MACE-MPA-0 (machine-learned potential) predicts that Ba2SO5 [C2] (remark: doubtful: the cell is unstable against strain in DFT) has a modulus of rigidity (Hill average) of 14.53 GPa, a Young's modulus (Voigt–Reuss–Hill average) of 39.87 GPa, a VRH Poisson's ratio of 0.372, a longitudinal wave velocity of the polycrystalline aggregate of 4.069 km s⁻¹, a polycrystalline shear wave velocity of 1.837 km s⁻¹ and a ΘD (elastic) of 232.6 K.
GGA-PBEsol gives the (10-10) surface of MgRh2 [P63/mmc] (4.4 Å film) a density of electronic states g(E) within roughly 0.2 eV on either side of the Fermi level of 1.028 states/eV per atom.
GGA-PBEsol predicts that Ca6NiSb2 [P-62m] has an incompressibility of 39 GPa.
GGA-PBEsol predicts that the (010) surface of Ni3AgSn2Sb [Cm] (6.2 Å film) has a density of electronic states g(E) within roughly 0.2 eV on either side of the Fermi level of 0.544 states/eV per atom.
r²SCAN predicts that the (11-20) face of CrLiCs2Br6 [P-3m1] (11.2 Å thin film) has an electron affinity (EA) of 4.63 eV.
r²SCAN gives Al5RuTaTi [P4/mmm] a cell volume per atom of 15.3 A^3/atom.
r²SCAN predicts that ordered W0.75Mo0.25 [Fm-3m] has an a-axis length of 6.330 Å.
MACE-MPA-0 (machine-learned potential) gives a nanosheet of SnMnSe4 [C2/m] (1L) (remark: doubtful: it includes the strain energy of another functional's geometry) a heat of formation of -0.38 eV atom⁻¹.
DFT-LDA predicts that cadmium substituting for indium (Cd_In) (10-fold site) in In3Zn2 [P63/mmc] (site fraction 1/18) (remark: doubtful: it includes the strain energy of another functional's geometry) has a substitution energy of 0.13 eV.
r²SCAN+D3(BJ)+SOC gives the (100) face of VTiAs [P4/nmm] (10.6 Å thin film) a density of electronic states g(E) within roughly 0.2 eV on either side of the Fermi level of 0.701 states/eV per atom.
r²SCAN+rVV10 predicts that a nanosheet of MnAsS4 [C2/m] (1L) has a density of electronic states g(E) within roughly 0.2 eV on either side of the Fermi level of 0.166 states/eV per atom, a near-EF spin polarization of 0.54 % and a highest spin magnetic moment among all atomic sites of 2.789 μB.
DFT-LDA predicts that the (010) face of NbYN2 [Pnma] (4.9 Å thin film) has a density of electronic states g(E) within roughly 0.2 eV on either side of the Fermi level of 0.616 states/eV per atom.
vdW-DF-cx gives the (100) face of RuSrGe3 [I4mm] (13.3 Å thin film) (remark: doubtful: it includes the strain energy of another functional's geometry) a γ_surf of 1.13 J/m^2.
r²SCAN+SOC predicts that Sn3Cu10 [P63/m] (remark: doubtful: it includes the strain energy of another functional's geometry) has a heat of formation of 0.03 eV atom⁻¹.
r²SCAN gives indium substituting for yttrium (In_Y) in MnY2S4 [I41/amd] (site fraction 1/8) a cell spin magnetic moment of 20 μB and a highest spin magnetic moment among all atomic sites of 4.430 μB.
DSH gives rhodium substituting for copper (Rh_Cu) in Cu2BaO2 [I41/amd] (site fraction 1/12) (remark: doubtful: the run may have ended in a false, metastable or unconverged electronic or spin state) a theoretical energy separation between the highest filled and lowest empty states of 0.000 eV and a highest spin magnetic moment among all atomic sites of 1.465 μB.